First-principles data

Crystal, Symmetry, System, Functional, Remark, Substitutional energy [eV]
Ba2O6SnTi, Fm-3m, "Sc_Ti center, 1 in 4", PET-MAD-S 1.6 (machine-learned potential), -, 0.9
VRuNiGa, I-4m2, "Fe substituting for Ni, 1 in 8", r2SCAN, -, 0.4
Ir4La2MgSi3, C222, "Au_Ir center (site 2 of 3), 1 in 12", r2SCAN, -, 1.7
CGe3Si2, P3m1, "Al_Si center (site 1 of 2), 1 in 18", HSE06, doubtful: it includes the strain energy of another functional's geometry, 0.6
Ge13Si, R3, "P_Ge center (site 5 of 5), 1 in 52", PBEsol, doubtful, 0.4
Mn2Pd9Zr, P4/mmm, "Zn_Pd center (site 4 of 4), 1 in 18", PET-OMat-S (machine-learned potential), -, -0.3
double perovskite strontium aluminum tantalate, Fm-3m, "In_Sr center, 1 in 8", r²SCAN+D3(BJ)-ATM, -, 6.2
GaIr3Y2, R-3m, "Zn_Ga center, 1 in 4", vdW-DF-cx, doubtful: it includes the strain energy of another functional's geometry, 0.7
C3Ti2Zr, I4/mmm, "B_C center (next to 2 Ti and 4 Zr), 1 in 15", HSE06, -, 1.5
IrTe3Y4, Cmmm, "Sc_Y center (next to 2 Ir and 4 Te), 1 in 16", PBEsol, -, 0.4
ordered MoS0.5Se0.75Te0.75, P1, "Br_Te center (site 3 of 3), 1 in 6", HSE06+D3(BJ), "doubtful: a missing or small moment may come from starting with too little spin, or none", 0.7
BPd2, Pnnm, "C_B center, 1 in 8", r2SCAN, -, 1.9
Ti3TaC2, P63/mmc, "N substituting for C, 1 in 16", r²SCAN+SOC, doubtful: it includes the strain energy of another functional's geometry, -2.2
t-zirconium(IV) oxide, -, "Ru_Zr center, 1 in 16", PBEsol, -, 9.1
Mo3VS3Se5, P3m1, "Sb substituting for Se (site 4 of 5), 1 in 15", HSE06+D3(BJ), doubtful: it includes the strain energy of another functional's geometry, 2.2
Ag4Zn, C2/m, "In_Zn center, 1 in 7", vdW-DF, doubtful: it includes the strain energy of another functional's geometry, 0.3
Hf3InN2, P63/mmc, "Si_In center, 1 in 6", r2SCAN, -, -0.1
Fe2Ge2Th, I4/mmm, "Si_Ge center, 1 in 10", PBEsol, -, -0.6
C2CrU, Pnma, "Si_C center (6-fold site), 1 in 16", HSE06, doubtful: it includes the strain energy of another functional's geometry, 2.4
h-tungstia, P63/mcm, "F_O center (next to 1 W), 1 in 18", HSE06, doubtful: it includes the strain energy of another functional's geometry, -0.6
ordered InAs0.4Sb0.6, Cm, "Se_Sb center (site 2 of 3), 1 in 9", PBEsol, doubtful, -0.6
lead(II) zirconate, Pbam, "Hf_Zr center, 1 in 8", r2SCAN, doubtful: two programs disagree under PBEsol, -0.2
ordered CdSe0.75Te0.25, R3m, "P_Se center (site 3 of 3), 1 in 12", MS-B86bl, doubtful: it includes the strain energy of another functional's geometry, 2.0
S8Se2Ta2W3, P1, "Sb_Ta center (site 2 of 2), 1 in 4", PET-MAD-S 1.6 (machine-learned potential), doubtful: it includes the strain energy of another functional's geometry, 4.8
ordered In0.875Ga0.125P0.75Sb0.25, Cm, "Ge_In center (site 4 of 5), 1 in 14", PET-OMat-S (machine-learned potential), -, 0.7
ordered Ta0.25Nb0.75Fe2, R3m, "Mn_Fe center (site 2 of 4), 1 in 32", PBEsol, -, 0.0
4Hb-tantalum disulphide, P63/mmc, "Sb_S center (site 1 of 2), 1 in 24", MACE-MPA-0 (machine-learned potential), doubtful: it includes the strain energy of another functional's geometry, 1.9
Au2In3Sb, P-4m2, "Zn substituting for Au, 1 in 8", PBEsol, -, 0.8
C2MoNb2Ta, P3m1, "Sn_Ta center, 1 in 4", r2SCAN, -, 3.2
K3HfTa2O9, P-3m1, "W substituting for Ta, 1 in 6", HSE06, -, 0.1
CoCuNiTi, F-43m, "Pt_Ni center, 1 in 8", r²SCAN+rVV10, -, -0.8
F7In3Se, -, "Cl_F center (site 1 of 3) in a sheet, 1 in 21", r²SCAN+rVV10, doubtful: it includes the strain energy of another functional's geometry, 1.4